Simulation summary

compound & case & theory & remark & result \\
\hline
Si-terminated C49-TiSi2(021) surface with one Si atom 0.3 Å below it replaced by Sn & lattice parameters a < c < b & r2SCAN+rVV10 on rescaled rev-vdW-DF2 geometries & the same calculation in rev-vdW-DF2 missed its lab check on pure metals; the real surface would probably be partly covered by its own adatoms & substitutional defect formation energy with chemical potentials from solid α-Sn and solid Si -0.44 eV; segregation energy ΔE_seg referenced to a like site 5.1 Å beneath the surface (negative values favour this site) -1.72 eV \\
Sn substituting for one Mo atom at a depth of 2.4 Å in Si-terminated hexagonal MoSi2(10-11) & - & RPBE on rescaled rev-vdW-DF2 geometries & the same calculation in rev-vdW-DF2 missed its lab check on pure metals; metastable, as a structure with a displaced host atom lies over 1 eV lower & substitutional defect formation energy with chemical potentials from solid α-Sn and solid Mo 4.61 eV; segregation energy ΔE_seg referenced to a like site 4.6 Å beneath the surface (negative values favour this site) -0.64 eV \\